Within MACE-MPA-0 (machine-learned potential), a neutral Cr vacancy in a sheet of LiCrBr4 (36-atom cell, from the pure elements) is found to have a defect formation energy of 4.2 eV.
Within r²SCAN, a neutral Ag interstitial in FrAg3S2 (P-3m1) (36-atom cell, from the pure elements) is found to have a defect formation energy of 1.3 eV.
Within GGA-PBEsol, a neutral Ta-site vacancy (next to 2 Ir and 6 Mo) in intermetallic Ta₄Mo₃Ir (Pmmm) (pure-element reservoirs, 32-atom supercell) is found to have a defect formation energy of 4.5 eV.
A neutral Al-site vacancy (site 1 of 2) in intermetallic MnCo₅Al₄ (P4/mmm) (pure-element reservoirs, 40-atom supercell) was studied in r2SCAN+rVV10, where its defect formation energy equals 4.1 eV.